Calculated properties

r2SCAN run on a-Sn-Zn-O (Sn:Zn = 1:2) containing an H_i defect, charge -1, as a hydroxyl whose O is bonded to Zn at 1.95 Å, Sn at 2.31 Å, with the next O 2.39 Å from H (remark: a learned potential made the glass; this method's wavenumbers just missed their lab check) finished: harmonic O-H stretch wavenumber = 3742 cm-1, O-H bond length = 0.965 Å, Bader charge of H = 0.57 e
r2SCAN run on cubic Ir (Fm-3m), hydrogen diffusing interstitially, at the highest saddle for diffusion in three dimensions, H next to 3 Ir finished: shortest H-Ir distance = 1.69 Å, distance of H from the nearest ideal Ir site = 1.57 Å, length of H's hop = 1.67 Å
LDA run on rutile-phase TiO2, (100) film clamped to the lattice of WO2, space group C2 (remark: not checked against measurements; one mode may be slightly unstable) finished: strain energy relative to the stress-free cell = 167.9 meV per formula unit, mean in-plane stress (positive if tensile) = -8.2 GPa, strain imposed on the film's plane through the basal lattice constant (positive if tensile) = 6.77 %, strain imposed on the film's plane through lattice constant c (positive if tensile) = -5.62 %
scalar-relativistic r2SCAN run on isolated system of one neutral aluminum atom and one neutral chlorine atom, lowest electronic state found, head-on collision, by centre-of-mass energy (remark: not checked against measurements) finished: distance of closest approach (at 1 eV) = 1.547 Å, distance of closest approach (at 3 eV) = 1.494 Å, distance of closest approach (at 10 eV) = 1.367 Å, distance of closest approach (at 30 eV) = 1.174 Å, distance of closest approach (at 100 eV) = 0.876 Å, distance of closest approach (at 300 eV) = 0.623 Å
r2SCAN+rVV10//rev-vdW-DF2 run on adsorbed CH3C(CH2)O on Cu(111) (remark: the same calculation in rev-vdW-DF2 missed its lab check) finished: formation energy (against CH4(g), H2O(g) and H2(g)) = 2.91 eV
HSE06 ΔSCF on r2SCAN+rVV10 geometries run on bare Si(100), with buckled dimers (p(2×2)), surface Si atom (bonded to 3 Si, and to C of the adsorbate; 0.5 Å below the adsorbate-free surface's top heavy atom) beside intact adsorbed CO, coverage 0.85 per nm² finished: core-level Si 2p3/2 binding energy (from the vacuum level of the adsorbate-free surface, calibrated to one measured line) = 105.15 eV, core-level Si 2p3/2 binding-energy shift (relative to the substrate's own line) = 0.85 eV
RPBE ΔSCF on r2SCAN+rVV10 geometries run on clean Co(0001), O atom (in CH3O2S; bonded to S, and to Co of the surface) of reacted MeSO3H (split into CH3O2S (on Co) and OH (on Co)), coverage 1.19 per nm² (remark: its lab check passed, but had no case like this; other products may be lower) finished: core-level O 1s binding energy (from the Fermi level, calibrated to one measured line) = 530.86 eV
RPBE run on Si vacancy defect on the CrB-type ZrSi(001) surface terminated by both Si and Zr atoms, ideal cut (remark: not checked against measurements; may depend on the cell's size; this ideal face wouldn't be stable in equilibrium) finished: effective formation energy (against the bulk, stoichiometric crystal at 300 °C) = 1.62 eV
r2SCAN+rVV10 run on amorphous AlN, reaction Al-N + HF → Al-F + H-N of one molecule with one Al-N bond, at one 1.99 Å bond picked as typical, with the attacked Al bonded to 4 N, and the leaving N to 4 Al at angles of 102°, 103° and 126° to the bond, in the product (remark: a learned potential made the glass; other bonds change too; the molecule falls apart with no barrier) finished: Bader charge of the attacked Al = 2.43 e, Bader charge of the leaving N = -1.96 e, Bader charge of the molecule's F = -0.94 e, Bader charge of the transferred H = 0.30 e
harmonic transition-state theory on optB88-vdW//rev-vdW-DF2 run on Ru(10-11): cyclo[CCH(O)CH2CHCHCH]* → cyclo[CCH(O)CHCHCHCH]* + H* (remark: the same calculation in rev-vdW-DF2 missed its lab check on barriers) finished: log10 of the forward rate constant in s⁻¹ (200 °C) = 8.9, log10 of the forward rate constant in s⁻¹ (300 °C) = 9.6, log10 of the forward rate constant in s⁻¹ (400 °C) = 10.1, log10 of the backward rate constant in s⁻¹ (300 °C, per site at unit coverages) = 5.1
PBE0-D3(BJ)//ωB97X-D3(BJ) run on gas-phase dissociative ionization e⁻ + SeCl(NHMe) → SeCl + NHMe⁺ (rearranged) + 2 e⁻ (remark: not checked against measurements) finished: thermochemical threshold energy at 0 K = 8.55 eV
scalar-relativistic LDA run on isolated system of one neutral silver atom and one neutral bismuth atom, lowest electronic state found, relative to the separate atoms (remark: not checked against measurements; lacks spin-orbit coupling, which matters here) finished: interaction energy (2 Å apart) = 1.344 eV, interaction energy (2.2 Å apart) = -1.202 eV, interaction energy (2.4 Å apart) = -2.117 eV
PBEsol + a Boltzmann-Landauer line model run on polycrystalline bcc W interconnect line with a 0.5 nm nonconducting liner, trench twice as deep as wide, 295 K, diffuse walls, grains as long as the conductor is wide (remark: not checked against measurements; some of the line model's inputs missed their lab checks) finished: resistance per length (8 nm wide trench) = 3040 Ω/μm, resistance per length (10 nm wide trench) = 1530 Ω/μm, resistance per length (15 nm wide trench) = 462 Ω/μm, resistance per length (20 nm wide trench) = 205 Ω/μm, resistance per length (50 nm wide trench) = 18.4 Ω/μm
r2SCAN run on cubic GaN (F-43m), Sb on Ga's site at the intrinsic stacking fault on (111), charge 0 (remark: not checked against measurements) finished: segregation energy (on the site nearest the fault plane, negative if bound) = 0.058 eV, segregation energy (on the lowest site near the fault, negative if bound) = -0.011 eV, change in the fault energy per 1% of sites (estimated for a dilute random solution) = 2.2 mJ/m²
HSE06 run on Σ51 (551)[1-10] symmetric tilt grain boundary in rock-salt MgO (remark: from thin grains and few k-points, so it can be tenths of an eV off; a lower structure may exist) finished: theoretical band gap = 4.92 eV, highest occupied level relative to the bulk valence band maximum = 0.09 eV, lowest empty level relative to the bulk conduction band minimum = -1.52 eV
r2SCAN + a Boltzmann size-effect model run on CuAu-type MgIn, (001) top surface, current along [100], single crystal with fully diffuse surfaces (remark: not checked against measurements; its bulk resistivity comes from a calculation that missed its lab check) finished: thin-film resistivity at 295 K (5 nm thick) = 10.3 μΩ cm, thin-film resistivity at 295 K (10 nm thick) = 7.72 μΩ cm, thin-film resistivity at 295 K (20 nm thick) = 6.36 μΩ cm
ωB97M-V//ωB97X-D3(BJ) run on gaseous IrCp(C2H4), name: (cyclopentadienyl)(ethylene)iridium finished: change in the cation's energy on relaxing from the neutral's geometry = -0.35 eV, change in the anion's energy on relaxing from the neutral's geometry = -0.24 eV
r2SCAN run on interstitial N at the coincidence interface of B20 CoSi(001) with O-terminated α-quartz SiO2(0001), one solute atom per 1.54 nm², matched at 8:7 surface cells, rotated by 0°, SiO2 strained by 2.9% and 1.8% (remark: not checked against measurements; an idealized interface, with no sites tried inside the SiO2; the partner has distorted; the host has moments that may be an artifact; the interface was relaxed in a higher electronic state; the conductor would break within itself first; the fracture surfaces are metastable; the bare oxygen-rich face may have a lower form) finished: free-surface segregation energy from an interstitial site in bulk CoSi (negative if bound) (solute on the CoSi fracture surface) = -3.55 eV
r2SCAN+rVV10 run on Zn impurity at the coincidence-matched Cu(111)/bilayer-graphene heterointerface, one solute atom per 0.66 nm², matched at 12:13 surface cells, rotated by 16.1°, graphene strained by -1.5% and -1.5% (remark: not checked against measurements; an idealized interface, with no sites tried inside the graphene) finished: segregation energy from a substitutional site in bulk Cu (negative if bound) (most stable site) = -0.19 eV
ωB97X-D3(BJ) run on gaseous SiHFI⁺, singlet, cation of: fluoroiodosilyl radical finished: Hirshfeld charge on the Si atom = 0.72 e, Hirshfeld charge on the H atom = 0.04 e, Hirshfeld charge on the F atom = -0.10 e, Hirshfeld charge on the I atom = 0.34 e
rev-vdW-DF2 run on elementary step CH3C* → CH3* + C* on CoSi(100) with mixed Co/Si termination (remark: not checked against measurements; the surface itself rearranges) finished: reaction energy (each species adsorbed separately) = 0.92 eV
r2SCAN+rVV10//rev-vdW-DF2 run on Al(EtCp)(CH3)2 adsorbed on Al-terminated RuAl(100) (remark: the same calculation in rev-vdW-DF2 missed its lab check on binding energies) finished: harmonic free energy of adsorption at 10 Pa (200 °C) = -0.24 eV, harmonic free energy of adsorption at 10 Pa (300 °C) = 0.09 eV, harmonic free energy of adsorption at 10 Pa (400 °C) = 0.40 eV
r2SCAN on HSE06 geometries run on monoclinic InGaZnO4 (P2/m), oxygen–tin complex (O_i–Sn_Ga), Ga and Zn ordered in rows, charge 0, spin 1/2, about C1 symmetry, nucleus: Zn with 5 O at 1.94 to 2.14 Å, 2.14 Å from the atom with the most spin, mean of 2 alike (remark: this charge is never the stable one; the isotropic part lacks core polarization) finished: isotropic ⁶⁷Zn hyperfine coupling a = -20.9 MHz, axial ⁶⁷Zn hyperfine coupling b (A∥ = a + 2b) = 0.92 MHz
ωB97M-V without VV10//ωB97X-D3(BJ) run on gaseous phenol finished: dipole moment = 1.28 D, mean static electronic polarizability = 11.2 Å³
r2SCAN ΔSCF on r2SCAN+rVV10 geometries run on amorphous SiO2 with 4.1 F per nm², C atom (in C3H6O; bonded to 3 H and C; C-C 1.52 Å) of reacted acetone (inserted into a surface Si-O bond), coverage 0.69 per nm² (remark: not checked against measurements; one small patch, and a learned potential made the glass; the surface is metastable, as it has a lower form; other products may be lower) finished: core-level C 1s binding-energy shift (relative to C bonded to 3 H and C in gaseous acetone) = -0.27 eV, initial-state part of the C 1s shift (relative to C bonded to 3 H and C in gaseous acetone) = 0.68 eV, final-state (screening) part of the C 1s shift (relative to C bonded to 3 H and C in gaseous acetone) = -0.95 eV
ωB97M-V//ωB97X-D3(BJ) run on gaseous Ir(OAc)2⁻, singlet, anion of: bis(acetato)iridium finished: electronic energy of the triplet relative to the singlet = 0.23 eV
r2SCAN ΔSCF on r2SCAN+rVV10 geometries run on surface-hydroxylated m-ZrO2(-111) (4.5 OH_br/nm²), surface Zr atom (bonded to 6 O, and to N of the adsorbate; 1.2 Å below the adsorbate-free surface's top heavy atom) beside intact adsorbed SiMe3(NHSiMe3), coverage 0.75 per nm² (remark: its lab check passed, but had no case like this; a bond of the surface opens; less sure for a transition metal in a compound) finished: core-level Zr 3d5/2 binding-energy shift (relative to the substrate's own line) = 0.24 eV, initial-state part of the Zr 3d5/2 shift (relative to the substrate's own line) = 0.26 eV, final-state (screening) part of the Zr 3d5/2 shift (relative to the substrate's own line) = -0.02 eV
PBE0-D3(BJ)//ωB97X-D3(BJ) run on dissociative electron attachment to gas-phase CHF2CF2CH2F yielding F⁻ and CHF2CFCH2F, parent molecule: 1,1,2,2,3-pentafluoropropane (remark: not checked against measurements) finished: thermochemical threshold energy at 0 K = 1.62 eV
r2SCAN+rVV10 run on Gd-substituted polar orthorhombic Hf0.5Zr0.5O2 with Gd on 12.5% of cation sites and 3.12% of the O sites vacant to compensate it, (001) film at -2% biaxial strain, one quasi-random Hf14Zr14Gd4O62 cell finished: density = 8.357 g/cm³, effective polar phonon frequency = 301 cm-1
harmonic transition-state theory on rev-vdW-DF2 run on reaction Cu(dmap)2* → Cu(CH3N(CH3)CH2CH(CH2)O)(dmap)* + H* on Al-terminated θ-CuAl2(001) precovered with 21.9 Cu per nm², 1.83 nm² cell, dmap: 1-dimethylamino-2-propoxide (remark: this method missed its lab check on clean surfaces' barriers; the layer has a lower arrangement that the search missed; the barrier may be far too high, as the path may not begin at the reactant's lowest pose; the surface itself rearranges; the layer rearranges into a lower form than its reference; the layer is metastable; may be too fast, as any rise to the separated fragments isn't counted) finished: log10 of the reaction probability per collision from the gas (300 °C) = 0.0
r2SCAN + T-matrix and Boltzmann transport run on bixbyite In2O3 (Ia-3), Ni on In's site, S6-symmetric In site, charge +1, no free-carrier scattering, 1e20 defects/cm³ (remark: this method missed its lab check on dopants that give free carriers; the defect's scattering is probably a little low; the change in the bonds probably reaches beyond the atoms calculated) finished: mean phonon-defect scattering rate (0.5 THz) = 0.025 ns⁻¹, mean phonon-defect scattering rate (1 THz) = 0.33 ns⁻¹, mean phonon-defect scattering rate (1.5 THz) = 1.4 ns⁻¹, mean phonon-defect scattering rate (2 THz) = 4.1 ns⁻¹, mean phonon-defect scattering rate (3 THz) = 30 ns⁻¹, mean phonon-defect scattering rate (4 THz) = 47 ns⁻¹
ωB97M-V//r2SCAN+rVV10 with a CCSD(T) cluster correction run on 4H-SiC(11-20) that is otherwise covered with H, reaction BH2* → BH* + H* (decomposition of an adsorbed fragment; the group's H moves to a surface C atom that is bonded to its site) at two bonded surface atoms (Si-BH2 and bare C), 1.07 nm² cell (remark: r2SCAN+rVV10 missed its lab check on barriers; other bonds change too; the surface rearranged as it relaxed) finished: activation barrier (from the start of the path) = 2.12 eV, reverse barrier = 1.25 eV